First-principles data

formula  space group  system  functional  remark  result
β-Si3N4  P63/m  Hf on Si's site next to a vacancy of Si  r2SCAN  Hf_Si–v_Si(-4) may not be converged; Hf_Si–v_Si can rearrange into a lower defect; v_Si(-4) may not be converged; v_Si can rearrange into a lower defect  pairing energy (energy cost of separating the pair) for Hf(Si)^0 + V(Si)^4- → (Hf(Si)-V(Si))^4- 2.29 eV
strontium hypophosphite (Sr(H2PO2)2)  C2/c, monoclinic  (100) facet, terminated by 2 H, with P beneath, from the bulk band edges  HSE06  -  ionization energy 6.90 eV